Computed values

| compound | symmetry | functional | lightness (L*) | redness (a*) | color parameter b* | CIELAB chroma C* |
|---|---|---|---|---|---|---|
| Fe<sub>3</sub>GeMg<sub>2</sub> | P6<sub>3</sub>/mmc, No. 194 | r²SCAN | 79 | 1 | 1 | 1 |
| Nb<sub>5</sub>TaW<sub>6</sub> | Immm, No. 71 | r²SCAN | 78 | 3 | 0.00 | 3 |
| RhSnTcTi | F-43m, No. 216 | r²SCAN | 81 | -1 | 1 | 1 |
| MgRuY<sub>4</sub>Zn<sub>2</sub> | R-3m, No. 166 | r²SCAN | 76 | 1 | -2 | 2 |